compound	space group	system	method	electron work function [eV]	measured
(112)-oriented CaAu₂Si₂ surface	I4/mmm	-	DFT-r2SCAN	4.4	-
(11-20)-oriented ThBe₂ surface	P6/mmm	-	DFT-r2SCAN	3.3	-
(103)-oriented RaAl₂Ge₂ surface	I4/mmm	-	DFT-r2SCAN	3.5	-
(111)-oriented CaBi₂ surface	Cmcm	-	DFT-PBE	3.5	-
(110)-oriented Zr₂TcOs surface	Fm-3m	-	DFT-r2SCAN	4.2	-
Er2Pt	Fm-3m	(111) surface	DFT-r2SCAN	2.7	-
(101)-oriented Hf₄CS surface	Pnma	-	DFT-r2SCAN	3.9	-
Hg3Zn	P63/m	(10-11) surface	DFT-r2SCAN	4.1	-
HfTi2	P6/mmm	(11-22) surface	DFT-r2SCAN	3.8	-
(001)-oriented Pt₂AuCd surface	P2/m	-	DFT-PBE	5.3	-
(110)-oriented B2 YRh surface	Pm-3m	-	DFT-PBE	3.6	-
As	Pm-3m	(221) surface	DFT-r2SCAN	4.7	As (R-3m): work function = 3.75 eV (polycrystal, not well substantiated, photoelectric)
Th3CN2	Immm	(130) surface	DFT-PBE	1.9	-
(110)-oriented Ca₆GaSbO₂ surface	Fm-3m	-	DFT-r2SCAN	2.0	-
PaB2	P6/mmm	(10-10) surface	DFT-PBE	2.7	-
KPt2P2	C2/m	(001) surface	DFT-r2SCAN	0.9	-
(001)-oriented YHfSi surface	I4/mmm	-	DFT-r2SCAN	2.9	-
(211)-oriented AcTe surface	Pm-3m	-	DFT-PBE	2.6	-
(001)-oriented SrLuPd₂Ag surface	Pmmn	-	DFT-r2SCAN	2.4	-
(121)-oriented SrAu₂ surface	Imma	-	DFT-PBE	3.3	-
Th5Ge2S3	I4/mmm	(110) surface	DFT-PBE	3.0	-
(001)-oriented Ba₂Bi surface	I4/mmm	-	DFT-PBE	1.9	-
(110)-oriented Heusler LuAu₂In surface	-	-	DFT-r2SCAN	4.2	-
(10-11)-oriented Ba₂CaPd₂ surface	R-3	-	DFT-r2SCAN	2.4	-